{"compound": "Cs6OPo2", "space_group": "P-3m1", "method": "MS-B86bl", "mean atomic volume [Å³ per atom]": 49.1}
{"compound": "AgHg2AlSe4", "space_group": "I-42m", "method": "mBJ", "average electron effective mass [m_e]": 0.13}
{"compound": "ScRhNi2", "space_group": "P4/mmm", "method": "DFT-HSE06", "remark": "doubtful: it relaxed to a cell whose proportions differ from the given one's by over 8%", "electronic DOS in a window of about ±0.4 eV centered on the Fermi energy [states/eV per atom]": 0.271, "spin polarization P close to the Fermi level [%]": -22.50, "maximum local spin moment [μ_B]": 0.791}
{"compound": "MgTaN₂", "space_group": "I4₁/amd", "method": "DFT-HSE06", "lowest optical-branch frequency at the BZ center (negative for an imaginary mode) [1/cm]": 117.5}